Computed values

r2SCAN on HSE06 geometries run on wurtzite GaN (P63mc), Ge on N's site, charge +1, spin 1, about C3v symmetry, nucleus: Ga with 3 N at 1.94 Å and 1 Ge at 2.26 Å, 2.26 Å from the atom with the most spin finished: quadrupole coupling eQVzz/h of ⁶⁹Ga = -2.33 MHz, net spin on the atom (in its Voronoi cell) = -0.002 electrons